1. monoclinic HoTiO3Cl (space group C2/m): r²SCAN+rVV10 formation energy -3.43 eV/atom
2. monoclinic Pd7Au3 (space group C2/m): DFT-r2SCAN formation energy -0.06 eV/atom
3. rhombohedral Pb2SeS (space group R-3m): r²SCAN+rVV10 formation energy -0.67 eV/atom
4. BaCd2Cl6 (space group P-31m): r²SCAN+rVV10 formation energy -1.92 eV/atom
5. tetragonal LaPt2Si2 (space group P4/nmm): DFT-r2SCAN formation energy -1.19 eV/atom
6. Rb2WO4 (space group C2/m): DFT-r2SCAN formation energy -2.36 eV/atom
7. orthorhombic CoGa6Sn2 (space group Amm2), spin polarisation off: DFT-r2SCAN formation energy 0.04 eV/atom
8. orthorhombic YNi2In (space group Pmma): r²SCAN+rVV10 formation energy -0.47 eV/atom
9. libethenite-type Co2(PO4)(OH): r²SCAN+U+rVV10 formation energy -1.79 eV/atom
10. tetragonal ScMgNb (space group P4/nmm): DFT-r2SCAN formation energy 0.00 eV/atom
11. tetragonal CsLiCdTe2 (space group I-4m2): r²SCAN+rVV10 formation energy -1.07 eV/atom
12. tetragonal Y2Ni4GeP3 (space group P4mm): DFT-r2SCAN formation energy -1.00 eV/atom